Simulation summary

DFT (r2SCAN) predicts that interstitial N in NbC (space group Fm-3m) (most stable site, N next to 1 C) has a shortest nitrogen-carbon distance of 1.31 Å and a N offset from the nearest ideal C position of 1.03 Å.